Calculated properties

| Formula | Symmetry | Case | Functional | Remark | Result |
|---|---|---|---|---|---|
| ScZrTaO6 | P42nm | at 5 GPa | DD-RSH-CAM | - | theoretical electronic band gap 5.93 eV |
| Cd$_{2}$CoHgTe$_{4}$ | Pmm2, no. 25 | - | r2SCAN | - | net magnetization 0.00 Bohr magnetons per atom |
| Mg$_{5}$MnPt$_{6}$ | Immm, no. 71 | - | r2SCAN | not the ground state | lattice parameter a 4.187 Å; length of lattice vector b 7.009 Å; c lattice constant 12.56 Å; ρ$_{calc}$ 12.13 g/cm^3; ⟨d$_{NN}$⟩ 2.719 Å |
| MgCdZn$_{4}$O$_{6}$ | P3, no. 143 | +1.5% isotropic strain within the (0001) plane | HSE06 | - | volume per atom 12.8 Å³/atom |
| TlVF$_{8}$ | Amm2, no. 38 | - | r2SCAN | - | CBM effective mass 0.56 m0 |
| Rh$_{4}$CoSi$_{2}$ | R$\bar{3}$m, no. 166 | UUD spin structure | PBEsol | doubtful | total energy relative to the calculation initialised with parallel magnetic moments -10.71 meV per Co atom |
| Be$_{3}$Zn$_{3}$S$_{4}$Te$_{2}$ | P3m1, no. 156 | +0.75% isotropic strain within the (0001) plane | HSE06 | - | theoretical electronic band gap 2.35 eV |
| Ca$_{2}$Cu$_{2}$Cr$_{2}$TeS$_{5}$ | Pm, no. 6 | - | PBEsol | - | E$_{f}$ -0.94 eV atom⁻¹ |